Calculated properties

GGA-PBEsol predicts that a sheet of HfZr3Se4Te3S (remark: doubtful: the cell and its end members may not have kept one structure) has a ΔE_mix vs. isostructural 2D Hf4Se4Te3S and 2D Zr4Se4Te3S of -0.799 meV/atom.